First-principles data

compound; space group; theory; remark; ΔE_mix vs. Cmcm AgBiSF₂ and Cmcm AgBiSeF₂ [meV atom⁻¹]
Ag2Bi2SeSF4; Amm2; PBE0+SOC; doubtful: the cell and its end members may not have kept one structure; 0.786